## Ba3HfTi2O9 (barium hafnium titanium oxide) in No. 99
r²SCAN+rVV10 results
lowest ω_opt(Γ) (< 0 if imaginary): -261.3 cm^-1